First-principles data

r2SCAN+rVV10//rev-vdW-DF2 gives the reaction Ru(CH2CHCH2)(cod)* → Ru(CH2CHCH2)* + cod* on Ru(0001) (cod: 1,5-cyclooctadiene) (remark: the same calculation in rev-vdW-DF2 missed its lab check; only an estimate, as no saddle converged) an Ea from the adsorbed reactant of 1.79 eV.
r2SCAN+rVV10//rev-vdW-DF2 predicts that the reaction Mo(N(CH3)2)4* → Mo(CH3NCH2)(N(CH3)2)3* + H* on Mo(110) precovered with 4.6 H per nm² (1.75 nm² cell) (remark: the same calculation in rev-vdW-DF2 missed its lab check on clean surfaces' barriers) has an Ea from the adsorbed reactant of 0.39 eV, a transition-state energy referenced to the vapor-phase reactant of -3.83 eV and a transition-state destabilization relative to the clean surface, both energies referenced to the gas (positive = less stable) of 0.14 eV.
r2SCAN+rVV10//rev-vdW-DF2 gives Ta(NH)Cl5* → TaCl5* + NH* on the N-terminated ε-TaN(10-11) surface (remark: the same calculation in rev-vdW-DF2 missed its lab check; further bonds break past the saddle) an Ea from the adsorbed reactant of 1.80 eV.
optB88-vdW//rev-vdW-DF2 gives the reaction CH2OH* → CH2* + OH* on Ni-terminated δ-Ni2Si(100) (axes b < a < c) (remark: the same calculation in rev-vdW-DF2 missed its lab check) an Ea from the adsorbed reactant of 0.52 eV.
optB88-vdW//rev-vdW-DF2 gives the decomposition of adsorbed Rh(acac)2 to adsorbed Rh(CH3C(O)CHC(CH2)O)(acac) and adsorbed atomic hydrogen on Rh(111) (acac: acetylacetonate) (remark: the same calculation in rev-vdW-DF2 missed its lab check) an Ea from the adsorbed reactant of 0.47 eV.
RPBE//rev-vdW-DF2 predicts that the Ir(C2H4)2* → Ir(C2H4)* + C2H4* reaction on silicon-terminated IrSi(011) (axes b < a < c) (remark: only an estimate, as no saddle converged) has an Ea from the adsorbed reactant of 0.98 eV.
RPBE//rev-vdW-DF2 predicts that the reaction HCHO* → HCO* + H* on Al-terminated RuAl(100) has an Ea from the adsorbed reactant of 0.86 eV and a transition-state energy referenced to the vapor-phase reactant of -0.56 eV.
rev-vdW-DF2 predicts that the reaction Ti(N(CH3)2)2Cl2* → Ti(N(CH3)2)Cl2* + N(CH3)2* on Si-terminated C54-TiSi2(111) (remark: this method missed its lab check) has an Ea from the adsorbed reactant of 0.32 eV and a transition-state energy referenced to the vapor-phase reactant of -1.42 eV.
RPBE//rev-vdW-DF2 gives the reaction HfCp(NH)* → HfCpN* + H* on Hf/N-terminated HfN(100) (remark: the program warned about an electronic state; the barrier may be too low, as DFT didn't follow the whole path) an Ea from the adsorbed reactant of 1.07 eV.
RPBE//rev-vdW-DF2 predicts that the reaction ScBr* → Sc* + Br* on Al/Sc-terminated Al3Sc(111) precovered with 12.1 N per nm² (simulation cell of 1.16 nm² in the surface plane) (remark: the surface itself rearranges; the layer rearranges into a higher form than its reference, and a lower one may exist; the layer has a lower arrangement that the search missed; the barrier may be too high, as the path starts above the reactants' lowest state; the saddle has no imaginary mode on a rigid slab; may include a further rebuilding of the surface) has an Ea from the adsorbed reactant of 1.13 eV.
rev-vdW-DF2 gives the reaction TiCpNCl* → TiCpN* + Cl* on N/Ti-terminated TiN(100) (remark: this method missed its lab check) an Ea from the adsorbed reactant of 1.19 eV.
optB88-vdW//rev-vdW-DF2 predicts that the reaction CH2CHCH* → CHCHCH* + H* on Si-terminated CoSi2(111) (remark: the same calculation in rev-vdW-DF2 missed its lab check) has an Ea from the adsorbed reactant of 0.60 eV.
rev-vdW-DF2 gives the elementary step NO* → N* + O* on the Ru/Si-terminated (110) surface of RuSi in the CsCl structure (remark: this method missed its lab check) an Ea from the adsorbed reactant of 0.66 eV.
r2SCAN+rVV10//rev-vdW-DF2 predicts that the reaction SiHBr* → SiBr* + H* on Si-terminated NbSi2(10-12) (remark: the same calculation in rev-vdW-DF2 missed its lab check) has an Ea from the adsorbed reactant of 0.02 eV.
rev-vdW-DF2 predicts that splitting of CH3CH* into CH3* + CH* on the mixed cobalt/silicon-terminated CoSi(100) surface (remark: this method missed its lab check) has an Ea from the adsorbed reactant of 1.16 eV.
r2SCAN+rVV10//rev-vdW-DF2 predicts that the reaction BHF* → BH* + F* on W(110) (remark: the same calculation in rev-vdW-DF2 missed its lab check) has an Ea from the adsorbed reactant of 1.11 eV.